DFT results

When a neutral cobalt-on-ruthenium antisite in RuCo2Cu (P4/mmm, #123) (32-atom cell, from the pure elements) is calculated with r2SCAN meta-GGA (remark: doubtful: it includes the strain energy of another functional's geometry), the formation energy is -0.37 eV.

When a neutral Li interstitial in FrCu3S2 (P-3m1) (36-atom cell, from the pure elements) is calculated with GGA-PBEsol, the formation energy is 0.31 eV.

When Li4Be2SnGe (P-4m2, #115) is calculated with MACE-MPA-0 (machine-learned potential), the mean atomic volume is 13.3 A^3/atom.

We ran PET-MAD-S 1.6 (machine-learned potential) on a neutral scandium monovacancy (8-fold site) in Sc4BiAs2 (P2_1/m, #11) (28-atom cell, from the pure elements) and found that its formation energy is 2.12 eV.

We ran r2SCAN meta-GGA on WRh3 (P6_3/mmc, #194) and found that its E_form is -0.28 eV atom⁻¹.

When a sheet of BaBi2O4 (R-3m) (3 layers) is calculated with HSE06+D3, the CBM depth below vacuum is 1.68 eV.

We ran r2SCAN meta-GGA on a neutral manganese-on-tungsten antisite in Ti5WMn4 (P4/mmm, #123) (40-atom cell) (remark: doubtful: the cells may be in different spin or electronic states, so their differences needn't come from the stated change) and found that its DOS within ~0.4 eV of EF is 0.941 states/eV per atom and its net spin magnetisation per cell is 14.27 μB.

We ran r2SCAN meta-GGA on BaSrNiH4 (Cmcm, #63) and found that its E_form is -0.44 eV atom⁻¹.

We ran r2SCAN meta-GGA on a bromine dopant on a sulfur site in zincblende beryllium sulfide (3.7% Br) (remark: doubtful) and found that its net spin magnetisation per cell is 0.094 μB and its maximum local spin moment is 0.002 μB.

When Zr substituting for Al (6-fold site) in δ-Pd2Al3 (P-3m1) (5.56% Zr) is calculated with HSE06 hybrid DFT, the DOS within ~0.4 eV of EF is 0.243 states/eV per atom.

When Mo12Co3Ir (Fm-3, #202) is calculated with PET-OMat-S (machine-learned potential), the E_form is 0.02 eV atom⁻¹.

When Pb3O4 (red lead) (P2_1/c, #14) is calculated with mBJ, the average electron effective mass is 1.03 m_e.

When ordered In3Se1.5S2.5 (Cm, #8) is calculated with GGA-PBEsol, the mean atomic volume is 24.9 A^3/atom.

When CeHg3 (P6_3/mmc, #194) is calculated with PBEsol+SOC, the DOS within ~0.2 eV of EF is 2.640 states/eV per atom, the maximum local spin moment is 0.662 μB and the largest single-atom μ_orb (magnitude) is 0.718 μB.

When the (110) surface of Fr2TlAlF6 (Fm-3m) (9.6 Å film) is calculated with r2SCAN+D3(BJ), the E_vac − E_VBM is 6.83 eV.

When an iodine dopant on a tellurium site in PbCd3Se3Te (Pmm2, #25) (1 in 4) is calculated with DFT-LDA, the computed width of the largest electronic gap close to EF is 1.050 eV and the computed highest occupied to lowest unoccupied eigenvalue gap is 0.000 eV.